[r2SCAN+rVV10] monoclinic C11H16ClN5O2 (space group Cc): hole mass (along b) = 1.4 m_e, hole mass (at 9° from [101]) = 22 m_e, hole mass (at 23° from c) = 39 m_e
[r2SCAN+U] CaMg30MnO32 (space group P4/mmm): hole mass (along c) = 0.88 m_e
[r2SCAN+U] Sr2MnO4 (space group I4/mmm): hole mass (in the ab plane) = 3.7 m_e, hole mass (along c) = 1.3 m_e
[r2SCAN+rVV10] orthorhombic CsCuBrCl (space group Cmcm): hole mass (along c) = 1.7 m_e, hole mass (along a) = 3.9 m_e